Within r2SCAN meta-GGA, La₁₀Sn₃Bi₃ (P6̄2m) is found to have a net spin moment of 0.40 μB/atom.
Within r2SCAN+U+rVV10, MnAuBr₆ (C2/m) is found to have a net spin moment of 0.00 μB/atom.
Ba3Sr3Ca2 (Pmmm) was studied in r2SCAN meta-GGA, where its net spin moment equals 0.00 μB/atom.
CsGdTe₂ (R3̄m) was studied in r2SCAN+rVV10, where its net spin moment equals 0.00 μB/atom.
Mn₂OF₃ (Cmcm) was studied in r2SCAN+U, where its net spin moment equals 0.00 μB/atom.
Within r2SCAN meta-GGA, MoFePt₄ (C2/m) is found to have a net spin moment of 0.00 μB/atom.
Sr₂EuPtO₆ (P2₁/c) was studied in r2SCAN meta-GGA, where its net spin moment equals 0.50 μB/atom.
Within r2SCAN meta-GGA, Ba₄AuIn₃ (P4/mmm) is found to have a net spin moment of 0.00 μB/atom.
Within r2SCAN meta-GGA, Sc₄AuC₂Sb (P6̄m2) is found to have a net spin moment of 0.09 μB/atom.
RbCuCl3 (C2/c) was studied in r2SCAN+U+rVV10, where its net spin moment equals 0.00 μB/atom.
Within r2SCAN meta-GGA, NiPt₃Al (Cmcm) is found to have a net spin moment of 0.24 μB/atom.
TiRu7O16 (Immm) was studied in r2SCAN meta-GGA, where its net spin moment equals 0.08 μB/atom.